DFT results

Formula & Space group & Method & Remark & Highest optical phonon frequency at Γ [cm-1] \\
\hline
BaPb2Hf3O9 & Cmmm & MACE-MPA-0 (machine-learned potential) & without LO-TO splitting & 759 \\
Sc4RhCo2Mg & R-3m & PET-OMat-S (machine-learned potential) & without LO-TO splitting & 313 \\
IrPt2Ge4 & C2/m & PET-OMAD-S (machine-learned potential) & without LO-TO splitting & 258 \\
Au7Al & Fm-3m & PBEsol+D3(BJ)-ATM & without LO-TO splitting & 174 \\
GdCo2Ge2 & I4/mmm & DFT-PBEsol & not the ground state; without LO-TO splitting & 306 \\
Zr3Ti3Pb2 & P-6m2 & MACE-MPA-0 (machine-learned potential) & without LO-TO splitting & 153 \\
Ag8Ni & I4/mmm & DFT-PBEsol & without LO-TO splitting & 176 \\
Lu2FeO4 & I4/mmm & SevenNet-l3i5 (machine-learned potential) & without LO-TO splitting & 736 \\
Ga2Sb2Se3Te3 & Imm2 & PET-MAD-S 1.6 (machine-learned potential) & doubtful: it relaxed to a cell whose proportions differ from the given one's by over 8%; without LO-TO splitting & 193 \\
MnCo2Zn & Fm-3m & PET-OMat-S (machine-learned potential) & without LO-TO splitting & 263 \\
CsHgInCl6 & P312 & PET-OMat-S (machine-learned potential) & without LO-TO splitting & 246 \\
FeCoPtPd & Pmmm & EAM (force field) & without LO-TO splitting & 254 \\
MoRh3Al2 & P4/mmm & MACE-MPA-0 (machine-learned potential) & without LO-TO splitting & 352 \\
TiPd3Au2 & Cmmm & EAM (force field) & without LO-TO splitting & 230 \\
Cd5CrNi2O8 & P4/mmm & DFT-PBEsol & without LO-TO splitting & 514 \\
CrCo7 & P-6m2 & MACE-MPA-0 (machine-learned potential) & without LO-TO splitting & 244 \\